Computed values

Task: estimate the r2SCAN result for an O atom (bonded to 2 Ga; to 3 Ga without the defect; 1.71 Å from the defect) at interstitial H (charge -1; as a hydroxyl; nearest metals Zn at 2.3 Å, Ga at 2.3 Å, Ga at 2.5 Å, Ga at 2.6 Å and Zn at 2.9 Å) in InGaZnO₄ in the amorphous state (remark: not checked against measurements; a learned potential made the glass; it may ionize in a larger cell; metals trap two of the electrons, and in HSE06 such forms are almost never as stable as charge +1; without the cell's charged background, about 0.2 eV higher per unit of positive charge; with the core hole its sign may differ).
Answer: initial-state O 1s core-level binding energy shift relative to the O average in the defect-free film 0.01 eV and O 1s binding energy shift without final-state effects, relative to the same atom in the absence of the defect -0.04 eV